Calculated properties

crystal	system	theory	remark	result
clean Ru(0001) surface	reaction Ru(chd)(CO)3 → Ru(chd)(CO)2* + CO* (Ru(chd)(CO)3 = tricarbonyl(1,3-cyclohexadiene)ruthenium) at a full inhibitor layer of trimethoxy(propyl)silane (bound by Si(nPr)(OMe)3 → SiC6H15O3* + ½ H2; 1.9 per nm²), less one molecule per cell,, lateral cell area: 1.57 nm²	optB88-vdW//r2SCAN+rVV10	not checked against measurements	ΔE, separated reactants → adsorbed products -3.73 eV
PFCl2⁻(g) → PCl2(g) + F⁻(g)	-	ωB97M-V//ωB97X-D3(BJ)	not checked against measurements	dissociation energy at 0 K 2.78 eV
a Si dangling bond (backed by two C and one N) near the interface of nitrided SiO2 on 4H-SiC(11-20)	0.6 Å into the 4H-SiC from interface 2, total charge 0, reaction: Si• + NH3 → Si-NH2 + H	r2SCAN + harmonic transition-state theory	one path at one site in one model; the bonds that change differ from those named; only H's modes are counted; no tunnelling; not checked against measurements	forward kinetic isotope effect, kH/kD, at 125 °C 5.6; forward kinetic isotope effect, kH/kD, at 400 °C 2.8; KIE (kH/kD) of the reverse reaction at 125 °C 0.8; KIE (kH/kD) of the reverse reaction at 400 °C 1.1
CH3CH2C* → CH3CHC* + H* on the Al-terminated θ-CuAl2(001) surface	-	r2SCAN+rVV10//rev-vdW-DF2	the same calculation in rev-vdW-DF2 missed its lab check; the surface itself rearranges	activation energy from the adsorbed reactant 1.24 eV
gas-phase reaction Pt(MeCp)Me3 + H2 → Pt(MeCp)HMe2 + CH4	-	ωB97M-V//PBE0-D3(BJ)	not checked against measurements; oxidative addition wasn't searched	Δ‡H (one step, 298 K, from separated reactants) 187.7 kJ/mol; ΔG‡ (298 K, 1 bar), one step, relative to separated reactants 222 kJ/mol; ΔG‡ (500 K, 1 bar), one step, relative to separated reactants 247 kJ/mol; ΔG‡ (700 K, 1 bar), one step, relative to separated reactants 272 kJ/mol
bare a-InGaZnO4 surface	N atom (bonded to 2 C and In, and to Zn of the surface) of intact adsorbed In(NMe2)3, surface coverage 0.86 nm⁻²	r2SCAN ΔSCF on r2SCAN+rVV10 geometries	its lab check passed, but had no case like this; one small patch, and a learned potential made the glass	BE(N 1s) relative to E_vac of the surface prior to adsorption (single-line experimental calibration) 404.39 eV
4H-SiC	tungsten interstitial defect (W_i), total magnetic moment 1 μB for q = +1 and 0 μB for q = 0	r2SCAN + one-dimensional multiphonon theory with HSE06 coupling	other routes probably dominate; such values missed their lab check badly, and real capture can be far faster	σn(T = 300 K) for direct multiphonon capture of an electron at a defect of charge +1 9.7e-18 cm²
hydrogenated amorphous silicon carbonitride (SiCN:H) with 21% H (modelled as Si46N32C26H28)	reaction Si-C + NH3 → Si-NH2 + H-C of one molecule with one Si-C bond, at one 1.88 Å bond picked as typical, with the attacked Si bonded to 2 N and 2 C, and the leaving C to 1 H and 3 Si at angles of 109°, 114° and 116° to the bond	r2SCAN on r2SCAN+rVV10 geometries	barely checked against measurements; the glass is a bond-switching model; this glass's gap and easiest reactions may be those of defects; probably about 0.2 eV too low, to judge by coupled cluster on molecules	relative TS energy ΔETS (w.r.t. the gas-phase reactant and guest-free glass) 1.31 eV; energy barrier relative to the most stable pre-reaction complex at the bond 1.69 eV
the reaction NbI5* + H* → NbI4* + HI* on Si-terminated NbSi2(10-12)	-	harmonic transition-state theory on r2SCAN+rVV10//rev-vdW-DF2	the same calculation in rev-vdW-DF2 missed its lab check on barriers; further bonds break past the saddle	log10 of the forward rate constant in s⁻¹ at 200 °C, per site at unit coverages -2.0; log10 of the forward rate constant in s⁻¹ at 300 °C, per site at unit coverages 0.7; log10 of the forward rate constant in s⁻¹ at 400 °C, per site at unit coverages 2.6
the gas-phase dissociative electron attachment e⁻ + C2F5CH2OH → CF3CF2CH2O⁻ + H	parent molecule: 2,2,3,3,3-pentafluoro-1-propanol	r2SCAN-D4//ωB97X-D3(BJ)	not checked against measurements	0 K thermochemical limit for the reaction 1.75 eV
fcc Rh symmetric tilt Σ5 (310)/[001] GB with Cu solute	area per solute atom of 0.91 nm²	r2SCAN	not checked against measurements	surface segregation energy from a substitutional site in bulk Rh, solute at its most stable site on either fracture surface (negative if bound) -0.75 eV
amorphous indium gallium zinc oxide with an atomic ratio of In:Ga:Zn = 2:1:1	In atom (bonded to 6 O; to 5 O without the defect; 3.79 Å from the defect) at an O vacancy (charge +2; the missing O was bonded to 2 In and 1 Ga; nearest metals In at 2.3 Å, Ga at 2.4 Å, In at 2.4 Å, In at 2.7 Å and Ga at 3.5 Å)	r2SCAN	such values missed their lab check, which had only other elements; a learned potential made the glass; includes a lasting rearrangement of the glass	¹¹⁵In NMR quadrupolar coupling parameter C_Q 183 MHz; asymmetry parameter of the nuclear quadrupole interaction 0.87
gaseous Ru(O2CH)2⁺	quartet, cation of: bis(formato)ruthenium	ωB97X-D3(BJ)	-	Hirshfeld charge q(Ru) 0.98 e; Hirshfeld charge on each formato ligand 0.01 e; spin population (Hirshfeld) of the ruthenium atom 2.67; Hirshfeld spin population on each formato ligand 0.17
bcc-Ta ATGB Σ3 (33-2)/(-1 -1 14) (tilt axis [1-10])	-	PBEsol + Landauer transport	the same calculation in r2SCAN missed its lab check	area-normalized resistance 0.508 fΩ m²; average reflection probability R for electrons incident from the (33-2) grain 46.8 %; average reflection probability R for electrons incident from the (-1 -1 14) grain 48.4 %; conductance per area from the Landauer formula 0.9376 ×10¹⁵ S/m²
decomposition of surface-bound NH3 to surface-bound NH2 and H on Mo(110) with 10.7 coadsorbed F atoms per nm²	simulation cell of 1.12 nm² in the surface plane	harmonic transition-state theory on r2SCAN+rVV10//rev-vdW-DF2	the same calculation in rev-vdW-DF2 missed its lab check on clean surfaces' barriers; the layer has a lower arrangement that the search missed; the barrier may be too high, as the path starts above the reactants' lowest state; any barrier to entering the layer is left out	log10 of the probability of reaction per impinging gas molecule at 300 °C, provided the layer does not block it -0.4
amorphous indium gallium zinc oxide with an atomic ratio of In:Ga:Zn = 1:3:2	O atom (bonded to 2 Ga and 2 Zn at 1.86 to 2.11 Å), pristine, quenched model 4	r2SCAN	such values missed their lab check; a learned potential made the glass	¹⁷O quadrupole coupling constant (C_Q) -2.10 MHz; asymmetry parameter of the nuclear quadrupole interaction 0.36